amorphous Al2O3 capacitor with Mo(110) electrodes and 6.2 excess O atoms per nm², Mo atom (bonded to 10 Mo at 2.58 to 3.23 Å and 1 Ti at 3.02 Å; bonded to the added Ti; in the electrode's outer plane) at Ti on Al's site (2.3 Å into the amorphous Al2O3 from the electrode's outer plane) in a stack / r2SCAN ΔSCF (remark: atoms' shifts narrowly missed their lab check; one small model of the interface; the stack has a lower, rebuilt form; includes a wider rearrangement of the stack; atoms move off their sites) / core-level Mo 3d5/2 binding energy (from the Fermi level, calibrated to one measured line) 227.91 eV / core-level Mo 3d binding-energy shift (relative to the mean line inside the electrode without the defect) -0.16 eV
adsorbate-free Mo (110) facet, surface Mo atom (bonded to 10 Mo, and to Si of the adsorbate; level with the adsorbate-free surface's top heavy atom; one of 2 alike) beside reacted SiH3 (split into SiH (on Mo) and 2 × H (on Mo)), adsorbate coverage of 0.89 per nm² / r2SCAN ΔSCF on r2SCAN+rVV10 geometries (remark: its lab check passed, but had no case like this; other products may be lower) / core-level Mo 3d5/2 binding energy (from the Fermi level, calibrated to one measured line) 227.61 eV / core-level Mo 3d5/2 binding-energy shift (relative to the substrate's own line) -0.28 eV / initial-state part of the Mo 3d5/2 shift (relative to the substrate's own line) -0.25 eV / final-state (screening) part of the Mo 3d5/2 shift (relative to the substrate's own line) -0.03 eV
adsorbate-free Ni (111) facet, Mo atom (in ClMoO2; bonded to 2 O and Cl, and to Ni of the surface) of reacted MoO2Cl2 (split into ClMoO2 (on Ni) and Cl (on Ni)), adsorbate coverage of 1.20 per nm² / PBEsol ΔSCF on r2SCAN+rVV10 geometries (remark: its lab check passed, but had no case like this; its calibration, in a metal, may not carry over; other products may be lower; less sure for a transition metal in a compound) / core-level Mo 3d5/2 binding energy (from the Fermi level, calibrated to one measured line) 229.27 eV
am-Al2O3 with a surface OH concentration of 7.2 per nm², Mo atom (bonded to 5 Cl, and to O of the surface) of intact adsorbed MoCl5, adsorbate coverage of 0.90 per nm² / r2SCAN ΔSCF on r2SCAN+rVV10 geometries (remark: its lab check passed, but had no case like this; one small patch, and a learned potential made the glass; the surface is metastable, as it has a lower form; its calibration, in a metal, may not carry over; less sure, as electrons probably drifted into a level that the hole pulls down; about the mean of a spin-split line; less sure for a transition metal in a compound) / core-level Mo 3d5/2 binding energy (from the vacuum level of the adsorbate-free surface, calibrated to one measured line) 237.19 eV